{"formula": "cubic ordered Ni3Si0.5Ge0.5", "sg": "#225", "xc": "AM05", "N(E) within ~0.4 eV of EF [states/eV per atom]": 0.655}